crystal, symmetry, functional, remark, highest phonon wavenumber at q = 0 (without LO–TO splitting) [cm-1]
InRbSe, No. 63, GGA-PBEsol, without LO-TO splitting, 180